Computed values

DFT-r2SCAN gives Al<sub>2</sub>LaNdO<sub>6</sub> in No. 155 an electronic permittivity by r2SCAN of 4.32.

DFT-r2SCAN gives K3InP2 in Ibam an electronic permittivity by r2SCAN of 5.72.

DFT-r2SCAN predicts that Al<sub>2</sub>O<sub>5</sub>Si in No. 15 has an electronic permittivity by r2SCAN of 2.95.

DFT-r2SCAN predicts that CaSbS2F in Pca21 has an electronic permittivity by r2SCAN of 9.00.

DFT-r2SCAN predicts that CsCu<sub>3</sub>Se<sub>2</sub> in No. 12 has an electronic permittivity by r2SCAN of 8.03.

DFT-r2SCAN gives Al<sub>4</sub>GaSb<sub>5</sub> in No. 82 an electronic permittivity by r2SCAN of 10.99.

DFT-r2SCAN predicts that Zn<sub>7</sub>(CN<sub>2</sub>)<sub>6</sub>(OH)F in No. 44 has an electronic permittivity by r2SCAN of 3.30.

DFT-r2SCAN gives Be<sub>7</sub>N<sub>6</sub>Si in No. 25 an electronic permittivity by r2SCAN of 4.36.

DFT-r2SCAN gives Al<sub>3</sub>In<sub>2</sub>Sb<sub>5</sub> in No. 5 an electronic permittivity by r2SCAN of 11.57.

DFT-r2SCAN gives Ac<sub>2</sub>O<sub>2</sub>Te in No. 139 an electronic permittivity by r2SCAN of 5.64.